Calculated properties

compound & symmetry & case & functional & remark & volume per atom [A^3/atom] \\
\hline
ordered Sc₀.₅In₀.₅N & I4₁/amd & 5 GPa & PET-MAD-S 1.6 (machine-learned potential) & - & 11.7 \\
Al₃Pt₂ & P-3m1 & - & optB88-vdW & - & 16.3 \\
SbCrF₆ & R-3 & - & r2SCAN+rVV10 & - & 13.6 \\
Si₃C₂ & Cm & -1.6% (001) biaxial strain & PET-OMAD-S (machine-learned potential) & - & 11.6 \\
PdTa & P4/nmm & uniaxial strain ∥ [100]: +0.8% & HISS & - & 16.3 \\
ordered In₀.₂₅Ga₀.₇₅P & P3m1 & - & LDA & - & 21.0 \\
Pd₂Si₃ & P6₃/mmc & uniaxial strain ∥ [0001]: +1.2% & r2SCAN & - & 15.8 \\
anti-Ruddlesden–Popper Ca₄As₂O & - & - & LDA & - & 21.3 \\
beta-HfNCl & - & - & PBEsol & - & 17.8 \\
W₆Ta & R-3m & - & PBEsol & - & 15.9 \\
In₄Co₂Fe & I4/mmm & - & PBEsol & doubtful & 16.6 \\
CdHg5Te6 & P3m1 & +0.8% uniaxial strain along [0001] & LDA & - & 34.0 \\